According to PBEsol, Rh2CuNi3 (Cmmm) has a net moment of 0.25 μB/atom.

According to LDA (VWN), MoIr2CuAl4 (P4mm) has a net moment of 0.00 μB/atom.